DFT results

formula & space group & system & functional & remark & isotropic part of the ¹¹⁵In hyperfine interaction [MHz] & axial component of the ¹¹⁵In hyperfine tensor, (A∥ − a$_{iso}$)/2 [MHz] \\
\hline
bixbyite In$_{2}$O$_{3}$ & - & Zn dopant on an In site, charge 0, spin 1/2, on the In site with 6 O at a mean 2.19 Å, about C2 symmetry, nucleus: In with 6 O at 2.17 to 2.22 Å, 4.69 Å from the atom with the most spin, mean of 2 alike & r2SCAN on HSE06 geometries & a lower, rearranged state exists; the isotropic part lacks core polarization & -11.3 & 0.23 \\
ZB InP & - & vacant P site, charge +2, spin 1/2, about C3v symmetry, nucleus: In with 4 P at 2.55 to 2.59 Å, 3.98 Å from the atom with the most spin, mean of 6 alike & DFT-HSE06 & this charge is never the stable one; the isotropic part lacks core polarization & 32.1 & 2.08 \\
InGaZnO$_{4}$ & P2/m, no. 10 & N interstitial, Ga and Zn ordered in rows, charge +2, spin 1/2, about Cs symmetry, nucleus: In with 6 O at 2.10 to 2.39 Å, 3.07 Å from the atom with the most spin, mean of 2 alike & PBEsol on HSE06 geometries & the isotropic part lacks core polarization & 88.8 & 4.25 \\